First-principles data

When the (010) surface plane of CsBC2F8 (space group P21/m) (7.5 Å thick film) is calculated with N12, the E_vac − E_VBM is 7.60 eV.

When a substitutional Al impurity at the Si site (AlSi) (site 1 of 10) in SnSi5 (space group P3m1) (on 1 of 30 sublattice sites) is calculated with DFT-r2SCAN, the substitution energy is 0.21 eV.

When NiPt2Ir3 (space group P-1) is calculated with DFT-HSE06, the computed electronic band gap is 0.00 eV.

When a neutral Br-on-S antisite defect (BrS) in LuSBr (space group Pmmn) (pure-element reservoirs, 24-atom supercell) is calculated with PET-OMat-S+D3(BJ) (machine-learned potential), the ΔEf is 1.16 eV.

When Al2Ga2PSb3 (space group Amm2) is calculated with MACE-MPA-0 (machine-learned potential), the arithmetic mean of the Voigt and Reuss shear moduli is 27.35 GPa, the polycrystalline Young's modulus (Hill) is 70.18 GPa, the ω_max(Γ) of the simulation cell is 374.7 cm⁻¹, the polycrystalline Poisson's ratio ν (Hill average) is 0.283, the empirically predicted hardness HV is 4.130 GPa and the longitudinal sound speed in the polycrystalline material is 4.493 km/s.

When Zn2GaPN4 (space group I-4) is calculated with DFT-PBEsol, the average electron effective mass is 0.29 m0.

When Ti2HfN3 (space group P-1) is calculated with DFT-r2SCAN, the unit-cell edge length a is 3.077 Å, the b is 5.340 Å and the c-axis lattice parameter is 8.106 Å.

When Rh4Y3CeP4 (space group C2) is calculated with DFT-PBEsol, the D(E) averaged from about 0.4 eV below to about 0.4 eV above EF is 0.925 states/eV per atom and the energy of mixing ΔE_mix (reference states: YRhP and CeRhP, both in space group I41md) is 0.364 meV atom⁻¹.